DFT results

| Crystal | Space group | Method | Bulk modulus [GPa] | lab value |
|---|---|---|---|---|
| orthorhombic SrGaAlS4 | Fddd, no. 70 | DFT-r2SCAN | 43 | - |
| MgHg2ZnTe4 | I-4 | r²SCAN+rVV10 | 44 | - |
| monoclinic Ba2Mg3Si4 | C2/m, no. 12 | DFT-r2SCAN | 49 | - |
| tetragonal Ca4Cd3Pb | I4/mmm, no. 139 | r²SCAN+rVV10 | 38 | - |
| rhombohedral La2ThB6C3 | R-3m, no. 166 | DFT-r2SCAN | 157 | - |
| Zr4RhCd | P4/mmm | DFT-r2SCAN | 114 | - |
| Y4HfN5 | Immm | DFT-r2SCAN | 189 | - |
| Sc7Ag2Te2 | Imm2 | r²SCAN+rVV10 | 75 | - |
| rhombohedral BiNi2InO6 | R3, no. 146 | DFT-r2SCAN | 164 | - |
| greenockite (cadmium sulfide) | - | r²SCAN+rVV10 | 63 | bulk modulus = 59 GPa (hexagonal, 293 K, polycrystal average from single-crystal data) |
| tetragonal ScZr2In | P4/mmm, no. 123 | r²SCAN+rVV10 | 87 | - |
| monoclinic YTa3N6 | P2_1/m, no. 11 | DFT-PBEsol | 257 | - |
| InNb3O9 | P21 | DFT-r2SCAN | 92 | - |
| Na15Ba12PtAs16 | Cm | r²SCAN+rVV10 | 35 | - |
| orthorhombic Ca2CdSb2 | Pnma, no. 62 | DFT-r2SCAN | 32 | - |
| TlBaAg2Te4 | I4mm | r²SCAN+rVV10 | 37 | - |
| orthorhombic Y2CuGe3 | Fmmm, no. 69 | DFT-r2SCAN | 93 | - |
| Zr3AlC2 MAX phase | - | DFT-r2SCAN | 150 | - |
| tetragonal Cd5OS4 | I-4, no. 82 | r²SCAN+rVV10 | 70 | - |
| Nb2VC2 | C2/m | DFT-PBEsol | 240 | - |
| orthorhombic Sc2Ge | Pnma, no. 62 | r²SCAN+rVV10 | 77 | - |
| trigonal strontium digermanide | P-3m1, no. 164 | DFT-r2SCAN | 52 | - |
| hexagonal Nd3MnBi5 | P6_3/mcm, no. 193 | r²SCAN+rVV10 | 60 | - |
| tetragonal SrGaAlSe4 | P4/nbm, no. 125 | r²SCAN+rVV10 | 36 | - |
| Ca8Mn15SnSb16 | Cm | r²SCAN+rVV10 | 47 | - |
| tetragonal ThAsTe | P4/nmm, no. 129 | r²SCAN+rVV10 | 81 | - |
| rhombohedral Tb5Se4 | R-3m, no. 166 | DFT-r2SCAN | 75 | - |
| trigonal Mg2ZrIr3 | P-3m1, no. 164 | DFT-r2SCAN | 179 | - |
| monoclinic K8SrPb3Cl16 | C2/m, no. 12 | r²SCAN+rVV10 | 21 | - |
| CeHf7O16 | P1 | DFT-r2SCAN | 212 | - |
| tetragonal YCu9Ga2 | I4_1/amd, no. 141 | DFT-r2SCAN | 131 | - |
| monoclinic Hf4N5 | C2/m, no. 12 | DFT-r2SCAN | 230 | - |